Q: What does DFT-r2SCAN give for layered hexagonal AlN co-doped with 8.33 cat% Mg and 8.33 cat% Si, held flat (clamped to the wurtzite phase's (0001) plane at +2% biaxial strain, one quasi-random Al40Mg4Si4N48 cell) (remark: not checked against measurements)?
A: The a lattice parameter is 3.175 Å and the unit-cell dimension along the c axis is 4.307 Å.